{"formula": "U2SbN2", "sg": "I4/mmm", "case": "(101) surface, 10.9 Å film", "xc": "PBEsol+SOC", "surface energy [J/m2]": 1.46}
{"formula": "Mg4La2PtAg (010) surface", "sg": "Amm2", "case": "4.4 Å film", "xc": "DFT (r2SCAN)", "work function [eV]": 3.12}
{"formula": "Cu3Sn2Bi", "sg": "P6_3/mmc", "case": "substitutional antimony impurity at the tin site (SbSn), 1 in 12", "xc": "r2SCAN+SOC", "substitution energy [eV]": -0.03}
{"formula": "PtTe", "case": "thin (101)-oriented layer, about 14 Å thick, with Se for the outermost Te", "xc": "SOGGA", "ionization potential [eV]": 5.03}
{"formula": "rock-salt CrN (001) surface", "case": "6.1 Å film", "xc": "DFT (PBEsol)", "remark": "not the ground state", "magnetic moment [μB/atom]": 0.86}
{"formula": "Ag4Al5", "sg": "P-1", "case": "substitutional lithium impurity at the silver site (LiAg) (site 1 of 2), 1 in 16", "xc": "DFT-LDA", "density of states within about 0.4 eV of the Fermi level [states/eV per atom]": 0.329}
{"formula": "Ge4Si5C3", "sg": "P3m1", "case": "neutral Ge-on-C antisite (site 2 of 3), 36-atom cell", "xc": "DFT-LDA", "density of states within about 0.4 eV of the Fermi level [states/eV per atom]": 0.161}
{"formula": "MgY2 (001) surface", "sg": "Cmcm", "case": "8.1 Å film", "xc": "DFT (PBEsol)", "work function [eV]": 3.51}